Simulation summary

harmonic transition-state theory on rev-vdW-DF2 run on reaction AlCl3* → AlCl2* + Cl* on Al-terminated γ-TiAl(110) precovered with 3.7 CH3CH(CH3)O per nm², A = 1.37 nm² (remark: this method missed its lab check on clean surfaces' barriers; the layer rearranges into a higher form than its reference, and a lower one may exist; the search may have missed a lower arrangement of the layer; any barrier to entering the layer is left out; no saddle, as the path falls straight to the products; may be too fast, as any rise to the separated fragments isn't counted) finished: log10(sr) at 300 °C, with sr the reactive sticking coefficient without blocking by the layer = 0.0
harmonic transition-state theory on RPBE//rev-vdW-DF2 run on elementary step N₂H₄* → NH₂NH* + H* on (CH₃)₃CN-covered Mo(321) with 3.0 preadsorbed (CH₃)₃CN per nm², A = 1.67 nm² (remark: the layer has a lower arrangement that the search missed; the search may have missed a lower arrangement of the layer; any barrier to entering the layer is left out) finished: log10(sr) at 300 °C, with sr the reactive sticking coefficient without blocking by the layer = -4.1
harmonic transition-state theory on optB88-vdW//rev-vdW-DF2 run on reaction Ni(CH2CHCH2)(Cp)* → Ni(Cp)* + CH2CHCH2* on Ni-terminated δ-Ni2Si(100) (axes b < a < c) precovered with 7.6 H per nm², A = 1.05 nm² (remark: the same calculation in rev-vdW-DF2 missed its lab check on clean surfaces' barriers; the layer rearranges into a higher form than its reference, and a lower one may exist; close to its periodic image, so may depend on the cell's size; a lower path may have been missed; only an estimate, as no saddle converged; may be too fast, as any rise to the separated fragments isn't counted) finished: log10(sr) at 300 °C, with sr the reactive sticking coefficient without blocking by the layer = 0.0
harmonic transition-state theory on RPBE//rev-vdW-DF2 run on the reaction CH3OH* → CH3O* + H* on Rh(111) precovered with 1.9 acac per nm², 1.57 nm² cell, acac: acetylacetonate (remark: the barrier may be too high, as the path starts above the reactants' lowest state; any barrier to entering the layer is left out) finished: log10(sr) at 300 °C, with sr the reactive sticking coefficient without blocking by the layer = -12.8